Within r2SCAN, orthorhombic HfSi (Cmmm) (remark: doubtful) is found to have a density of states within about 0.2 eV of the Fermi level of 0.369 states/eV per atom.